Simulation summary

formula  case  theory  remark  result
non-crystalline Si3N4 with 4.3 surface NH2 and 4.3 surface NH per square nanometer  bis(ethylcyclopentadienyl)ruthenium adsorbed on a full inhibitor layer of hexafluoroacetylacetone (enol) (bound by Hhfac + NH2* → C5HO2F6* + NH3; 1.7 per nm²), less one molecule per cell,, 1.16 nm² cell  transition-state theory on r2SCAN+rVV10  not checked against measurements; one patch of a glass that a learned potential made; the slab has a lower form; with estimated vibrations  k_B T² d ln k_des/dT for molecular desorption at 250 °C 1.12 eV; log10 of the attempt frequency for molecular desorption in s⁻¹ at 250 °C 18.2; 150 °C rate constant for desorption as the intact molecule, as log10(k/s⁻¹) 4.9; 250 °C rate constant for desorption as the intact molecule, as log10(k/s⁻¹) 7.4; 350 °C rate constant for desorption as the intact molecule, as log10(k/s⁻¹) 9.2
bare W(110)  MoO2Cl2 adsorbed on a full inhibitor layer of butanal (bound by butanal → C4H7O* + ½ H2; 4.0 per nm²), less one molecule per cell,, 1.48 nm² cell  transition-state theory on optB88-vdW//r2SCAN+rVV10  not checked against measurements; with estimated vibrations  k_B T² d ln k_des/dT for molecular desorption at 400 °C 3.62 eV; 250 °C rate constant for desorption as the intact molecule, as log10(k/s⁻¹) -16.9; 400 °C rate constant for desorption as the intact molecule, as log10(k/s⁻¹) -9.1; 550 °C rate constant for desorption as the intact molecule, as log10(k/s⁻¹) -4.2